First-principles data

NiRhAu2 in P4mm, No. 99; r2SCAN; bulk modulus K: 179 GPa
Mg4Ag3 in R-3, No. 148; r2SCAN; bulk modulus K: 65 GPa
ErAl2Ge2 in P-3m1, No. 164; r2SCAN; bulk modulus K: 80 GPa
mariinskite (BeCr2O4); r2SCAN+U; bulk modulus K: 222 GPa